PBE run on VReSe₄, ultrathin sheet finished: ΔEf = -0.58 eV/atom
rev-vdW-DF2 run on ordered Cs₀.₅Li₀.₅AuS in C2/m finished: direction-averaged hole mass mh (harmonic mean) = 1.058 mₑ
r2SCAN run on CdHgZn2S4 in P3m1, Mn substituting for Zn (site 2 of 2), 1 in 8 finished: total spin magnetic moment of the cell = 5 μ_B, maximum site-projected spin moment = 4.213 μ_B
PBEsol run on ordered Zr₀.₅Ti₀.₅Si in Pmn2₁, (100) facet, 5.5 Å film finished: DOS within ~0.2 eV of EF = 0.554 states/eV per atom
PBEsol+D3(BJ) run on Cd4TeSe2S in P-42m finished: direction-averaged hole mass mh (harmonic mean) = 0.161 mₑ, Voigt–Reuss–Hill shear modulus = 14.45 GPa, Hill-averaged Young's modulus = 39.92 GPa, highest zone-center phonon frequency of the computed cell = 265.2 1/cm, ΔH_mix relative to Cd₄Se₃S (P4̄3m) and Cd₄Te₃S (P4̄3m) = 7.335 meV/atom, Poisson's ratio (Voigt–Reuss–Hill average) = 0.382
PBEsol run on rock-salt TaC, (001) facet, 8.9 Å film finished: γ_surf = 1.83 J m-2 [observed: TaC (phase not stated): mean surface energy = 1.29 J/m² (1373 K)]
PBE run on MoW₂Fe₃Ge₂ in Pmmm (remark: doubtful: the cell and its end members may not have kept one structure) finished: ΔH_mix relative to Mo₃Fe₃Ge₂ (Pmmm) and W₃Fe₃Ge₂ (Pmmm) = 18.62 meV/atom
PBE+D3(BJ) run on Li2SnN2 in P-3m1, (11-20) surface, 4.9 Å film finished: calculated minimum direct energy gap = 0.537 eV
SevenNet-l3i5 (machine-learned potential) run on AgInTe₂ chalcopyrite finished: bulk modulus B = 35 GPa [observed: bulk modulus = 29.6 GPa (chalcopyrite)]
PET-MAD-S 1.6 (machine-learned potential) run on ZrTi₂N₃ in Immm finished: ΔEf = -1.93 eV/atom
r2SCAN run on ZnSiN₂ in P3m1, (112̄0) facet, 6.1 Å film finished: electron affinity = 3.83 eV
PBE run on zinc-blende InN, (110) facet, 8.8 Å film (remark: doubtful: it includes the strain energy of another functional's geometry) finished: γ_surf = 1.31 J m-2
SevenNet-l3i5+D3(BJ) (machine-learned potential) run on Ga4TeSe2S in P3m1, neutral Ga vacancy (site 4 of 4), 32-atom cell, from the pure elements finished: formation energy = 2.20 eV
PBEsol run on ordered Al₀.₅Ga₀.₅N in P3m1, neutral Vac_Al defect (site 2 of 2), 32-atom cell finished: mean outward relaxation of the nearest neighbours around the defect = 0.205 angstrom, maximum change in position of a host atom = 0.216 angstrom
PBE+D3(BJ) run on K3RbNa4Te4 in P-43m finished: CBM effective mass = 0.26 mₑ
optB86b-vdW run on TiZr₂SnS₈ in C2/m finished: ΔEf = -1.31 eV/atom